DFT results

Task: estimate the r2SCAN result for an amorphous SiO2–HfO2 dielectric stack incorporating a layer of Ga–La–O with cation fractions of 50% Ga and 50% La (remark: a learned potential made the glass).
Answer: Vth change -0.372 V, increase in stack thickness 2.51 Å and formation energy per cation from the crystalline oxide -0.188 eV

Task: estimate the HSE06+SOC result for the interface of Cd0.25Mg0.75Se0.6875Te0.3125 with In0.1875Al0.8125As0.375Sb0.625 on GaSb(110).
Answer: ΔE_v (Cd0.25Mg0.75Se0.6875Te0.3125 relative to In0.1875Al0.8125As0.375Sb0.625) -1.30 eV, theoretical E_g(Cd0.25Mg0.75Se0.6875Te0.3125) 2.38 eV and theoretical E_g(In0.1875Al0.8125As0.375Sb0.625) 1.45 eV